Simulation summary

formula	space group	method	bulk modulus B0 [GPa]
V₃Ta₂HfC₆	P4/mmm	PET-MAD-S 1.6 (machine-learned potential)	255